Simulation summary

Crystal & Symmetry & Case & Functional & Remark & ΔEf [eV] \\
\hline
LiGaAsI & R3m & neutral As vacancy, 28-atom cell, from the pure elements & PBE+D3(BJ) & doubtful: it includes the strain energy of another functional's geometry & 2.84 \\
HfZrN2 & P4/mmm & neutral N vacancy (next to 4 Hf and 2 Zr), under -0.8% of biaxial strain in the (001) plane, 32-atom cell, from the pure elements & PET-OMat-S (machine-learned potential) & - & 3.41 \\
trigonal In₃As₂Sb & P3m1 & As_Sb⁰, 24-atom host supercell, chemical potentials taken from the elemental phases & PET-OMat-S (machine-learned potential) & - & -0.31 \\
monoclinic HfZrGe₂O₈ & C2 & Hf_Ge⁰ (site 1 of 2), 24-atom host supercell, chemical potentials taken from the elemental phases & TPSS & doubtful: it includes the strain energy of another functional's geometry & -4.70 \\
tetragonal ordered Sc₀.₈In₀.₂N & I4/m & V_N⁰ (next to 1 In and 5 Sc), 30-atom host supercell, chemical potentials taken from the elemental phases & MACE-MPA-0+D3(BJ) (machine-learned potential) & - & 3.25 \\
trigonal Zr₂VN₃ & P3̄m1 & Zr_V⁰, 24-atom host supercell, chemical potentials taken from the elemental phases & PET-OMat-S (machine-learned potential) & - & -1.31 \\
orthorhombic Cs₂HgGeCl₆ & Amm2 & Csᵢ⁰, 30-atom host supercell, chemical potentials taken from the elemental phases & r2SCAN & doubtful: it includes the strain energy of another functional's geometry & -0.52 \\
tetragonal CoAl (cobalt monoaluminide) & P4/mmm & V_Al⁰, Al-rich chemical potentials, 32 atoms per supercell, biaxial ε∥ = -0.5% in (001) & PBE & - & 3.09 \\